Calculated properties

| Formula | Case | Method | Remark | Result |
|---|---|---|---|---|
| the reaction RhF6* → RhF5* + F* on Rh(111) precovered with 15.9 Zn per nm² | 1.01 nm² cell | r2SCAN+rVV10//rev-vdW-DF2 | the same calculation in rev-vdW-DF2 missed its lab check on clean surfaces' barriers; it may split as it lands; the slab's lower magnetic state isn't used; further bonds break past the saddle | activation barrier from the adsorbed reactant 0.20 eV |
| bond scission in IrH(PF3)4* to give IrH(PF3)3* and PF3* on Ir(111) with a pre-existing NH adlayer of density 5.6 nm⁻² | periodic surface cell of 1.61 square nanometres | r2SCAN+rVV10//rev-vdW-DF2 | the same calculation in rev-vdW-DF2 missed its lab check on clean surfaces' barriers; the layer has a lower arrangement that the search missed; the barrier may be too high, as the path starts above the reactants' lowest state; the layer rearranges into a higher form than its reference, and a lower one may exist; the search may have missed a lower arrangement of the layer; a lower path, on which other bonds change too, may exist; only an estimate, as no saddle converged | activation barrier from the adsorbed reactant 0.44 eV; energy of the transition state relative to the gas-phase reactant -0.59 eV |